1. MoSTe, Br substituting for S in a sheet, sublattice concentration 1/12: PBE (remark: doubtful) energy of substitution 1.00 eV